Calculated properties

Zn$_{8}$Se$_{7}$S in F$\bar{4}$3m, cubic, anion: Se by HSE06 => hydrolysis reaction energy ΔE for H$_{2}$Se generation 0.57 eV per H₂O
Mg$_{4}$ZnSe$_{5}$ in R3m, rhombohedral, anion: Se by r2SCAN => hydrolysis reaction energy ΔE for H$_{2}$Se generation -0.43 eV per H₂O